Co3 Cu5 (P4mm); SevenNet-l3i5 (machine-learned potential); volume 11.5 Å³ per atom
Bi1 Sb1 Se5 Sn2 (Cmc2_1); PBEsol; lattice constant a 4.044 Å; lattice constant b 17.46 Å; lattice constant c 14.37 Å; density 6.304 g/cm³; mean distance to the nearest neighbour 2.836 Å
Br4 Cs2 I2 S1 (I4/mmm); SCAN; calculated band gap 0.97 eV
C18H4Cl4N4S4 (P-1), at p = 2 GPa; HSEsol (remark: doubtful); mean electron effective mass 0.91 electron masses
C5H8S3 (C2/c); rVV10; lowest optical phonon at the zone centre (negative if imaginary) 31.63 cm⁻¹
Ag3 Se4 Zr1 (Pmm2); optB88-vdW (remark: doubtful: it includes the strain energy of another functional's geometry); energy relative to the Fmm2 order 31.00 meV/atom
BaNaNiF6 (C2); PBEsol; formation energy -2.64 eV per atom
Fe6 Ni2 Pd1 Pt1 (P4mm), biaxial ε∥ = -3%, (001) plane; r²SCAN; calculated band gap 0.00 eV
Zr3TaSe8 (P-3m1); LDA; density of states within about 0.4 eV of the Fermi level 0.300 states/eV per atom
At2 Ba1 (P-3m1); rev-vdW-DF2; mean electron effective mass 0.24 electron masses
S1 Sc3 (Cmcm), [010] axis strained uniaxially by -3%; r2SCAN-L; density of states within about 0.2 eV of the Fermi level 1.011 states/eV per atom
P1 Pd1 Ru1 (F-43m); PBEsol; bulk modulus 236 GPa
C2 Ti1 Zr2 (Immm); r²SCAN; lattice constant a 3.224 Å; lattice constant b 4.708 Å; lattice constant c 9.511 Å; density 5.850 g/cm³; mean distance to the nearest neighbour 2.227 Å; shortest distance from Ti to its first shell of neighbours 2.215 Å
Ni1 V1 (P4/mmm); HISS; density of states within about 0.2 eV of the Fermi level 0.540 states/eV per atom; mean Fermi velocity 5.758 10⁵ m/s; shear modulus (Hill average) 92.70 GPa; Young's modulus (Hill average) 246.3 GPa; elastic constant C11 458.8 GPa; elastic constant C12 106.9 GPa
N2 Sr3 (C2/m), [100] axis strained uniaxially by +3%; r²SCAN; volume 21.6 Å³ per atom
Ag5Cu3 (P2/m); PET-OMAD-S (machine-learned potential) (remark: without LO-TO splitting); highest zone-center phonon frequency 221 cm⁻¹